Simulation summary

| compound | functional | remark | thermodynamic energy threshold E_thr at 0 K [eV] |
|---|---|---|---|
| dissociative ionization of gas-phase SOBr2 by electron impact to give SBr2⁺ + O + 2e⁻ | r2SCAN-D4//ωB97X-D3(BJ) | not checked against measurements | 13.44 |
| electron-induced loss of a singly charged oxygen cation from gas-phase COS leaving neutral CS and 2 free electrons | r2SCAN-D4//ωB97X-D3(BJ) | not checked against measurements | 21.03 |
| gas-phase dissociative electron attachment e⁻ + GeMeI3 → GeI3⁻ + CH3 | r2SCAN-D4//ωB97X-D3(BJ) | not checked against measurements | -0.98 |
| gas-phase dissociative ionization e⁻ + PdCp(allyl) → Pd(allyl)⁺ + Cp + 2 e⁻ | PBE0-D3(BJ)//ωB97X-D3(BJ) | not checked against measurements | 9.46 |